{"formula": "α-cristobalite SiO2 (101) with silanol number α_OH = 4.9 nm⁻² (single silanols)", "case": "C atom (in C2H5S; bonded to 3 H and C) of the adsorbed product of the step OH* + EtSH → SEt* + H2O, coverage 0.61 per nm²", "xc": "PBEsol ΔSCF on r2SCAN+rVV10 geometries", "remark": "not checked against measurements; the product may have lower forms", "core-level C 1s binding-energy shift (relative to C bonded to 3 H and C in gaseous EtSH) [eV]": -0.54}
{"formula": "bare (0001)-oriented ruthenium surface", "case": "C atom (in C14H17Ru; bonded to 2 H and 2 C; one of 2 alike) of the adsorbed product of the step Ru(EtCp)2 → C14H17Ru* + H* (Ru(EtCp)2 dissociates at a C-H bond of an ethyl's CH3), coverage 0.99 per nm²", "xc": "r2SCAN ΔSCF on r2SCAN+rVV10 geometries", "remark": "not checked against measurements; the product may have lower forms; the hole is probably overscreened in this small cell; a charge-transfer final state, so the main line may lie higher", "core-level C 1s binding-energy shift (relative to C bonded to 2 H and 2 C in gaseous Ru(EtCp)2, after adding the adsorbate-free surface's work function) [eV]": 0.85, "final-state (screening) part of the C 1s shift (relative to C bonded to 2 H and 2 C in gaseous Ru(EtCp)2, after adding the adsorbate-free surface's work function) [eV]": -1.10}
{"formula": "Mo(110)-(2×1) with 0.5 ML of O in threefold hollow sites", "case": "C atom (bonded to H, 2 C and Co; one of 5 alike) of intact adsorbed CoCp(CO)2, coverage 0.89 per nm²", "xc": "PBEsol ΔSCF on r2SCAN+rVV10 geometries", "remark": "not checked against measurements", "core-level C 1s binding-energy shift (relative to C bonded to H, 2 C and Co in gaseous CoCp(CO)2, after adding the adsorbate-free surface's work function) [eV]": -1.30}
{"formula": "clean Si(100)-p(2×2) with buckled dimers", "case": "C atom (in CH3; bonded to 3 H, and to Si of the surface) of reacted GaMe3 (split into C2H6Ga (on Si) and CH3 (on Si)), coverage 0.85 per nm²", "xc": "r2SCAN ΔSCF on r2SCAN+rVV10 geometries", "remark": "not checked against measurements; other products may be lower", "core-level C 1s binding-energy shift (relative to C bonded to 3 H and Ga in gaseous GaMe3) [eV]": -0.71, "initial-state part of the C 1s shift (relative to C bonded to 3 H and Ga in gaseous GaMe3) [eV]": 1.10, "final-state (screening) part of the C 1s shift (relative to C bonded to 3 H and Ga in gaseous GaMe3) [eV]": -1.81}